DFT results

Q: What does HSE06@PBE give for neutral sulfur on the selenium site (SSe) (site 3 of 3) in Cd6S2Se3Te in Pm, no. 6 (24-atom cell)?
A: The computed widest gap near the Fermi level is 1.049 eV and the computed gap between filled and empty levels is 1.049 eV.

Task: estimate the HSE06 result for Nb6MoCr in I4/mmm.
Answer: computed band gap 0.00 eV

Q: What does r²SCAN give for the (001) surface of padmaite (PdBiSe) (12.8 Å film)?
A: The work function is 4.57 eV.

Task: estimate the r²SCAN result for CsSrN9 in C2/c, no. 15.
Answer: computed widest gap near the Fermi level 4.244 eV and computed gap between filled and empty levels 4.244 eV

Task: estimate the MACE-MPA-0 (machine-learned potential) result for neutral tungsten on the germanium site (WGe) in WCoGe2Si2 in P4/mmm, no. 123 (24-atom cell, from the pure elements).
Answer: formation energy 0.44 eV

Q: What does PBEsol give for the (100) surface of AgIn5Sb in I4mm, no. 107 (8.2 Å film) (remark: doubtful: the cells may differ in a second way, such as a distortion that only some of them made, so their differences needn't come from the stated change)?
A: The mean distance to the nearest neighbour is 2.991 Å, the distance between the film's outermost nuclei is 8.872 Å and the shortest distance between two atoms is 2.849 Å.

Task: estimate the PBEsol+D3(BJ) result for a silicon dopant on a carbon site (SiC) in SrCO3 in Imm2, no. 44 (1 in 8) (remark: doubtful: it includes the strain energy of another functional's geometry).
Answer: substitution energy -1.11 eV

Task: estimate the LDA result for YScAsTe in R3m, no. 160 (remark: doubtful: it includes the strain energy of another functional's geometry).
Answer: formation energy -1.45 eV per atom